monoclinic Tl6I5F (C2/m, no. 12) by r2SCAN+rVV10 => Bader partial charge averaged over Tl sites 0.61 e, Bader partial charge averaged over I sites -0.57 e, Bader partial charge averaged over F sites -0.83 e
monoclinic FeUBr6 (C2/m, no. 12) by r2SCAN+U+rVV10 => nearest-neighbour bond length d(Fe–Br) 2.62 Å, nearest-neighbour bond length d(U–Br) 2.77 Å
rhombohedral Ca2Cu15Ag2 (R-3m, no. 166) by r²SCAN => R at λ = 450 nm 56 %, R at λ = 550 nm 60 %, R at λ = 633 nm 73 %, R at λ = 650 nm 75 %
hexagonal Hf3Rh2Au3 (P-62m, no. 189) by r²SCAN => formation energy -0.74 eV atom⁻¹
rhombohedral Mg2FeRuO6 (R3, no. 146) by r2SCAN+U shifted to the HSE06 gap => n∞ 2.45, electronic contribution to the dielectric constant 6.01, index of refraction at 589 nm 2.70, Δn(λ → ∞) 0.013, Δn(589 nm) 0.002, direct absorption onset at α = 1 μm⁻¹ 2.76 eV
rhombohedral FrBi(SeO4)2 (R-3, no. 148) by r²SCAN => 6s-projected electron count per Bi site in the occupied bands 1.9, centre of gravity of the occupied Bi 6s states with respect to the top of the valence band -7.74 eV, 6p-projected electron count per Bi site in the occupied bands 1.1, centre of gravity of the occupied Bi 6p states with respect to the top of the valence band -4.42 eV, 4p-projected electron count per Se site in the occupied bands 1.4, centre of gravity of the occupied Se 4p states with respect to the top of the valence band -5.42 eV
monoclinic Sr2LaMoO6 (P2_1/c, no. 14) by r2SCAN+U => effective electron mass along c* 1.0 mₑ, b-axis electron effective mass 1.8 mₑ, me*[100] 1.9 mₑ
pyrite-type RhSe2 by r²SCAN => shear modulus G 55.4 GPa, Young's modulus of elasticity 144 GPa, Poisson's ratio ν 0.30, volumetric mass density 7.83 g/cc, bulk modulus 123 GPa, universal elastic anisotropy index 0.27 [experiment: density = 8.012 g/cm³ (pyrite, powder, X-ray density)]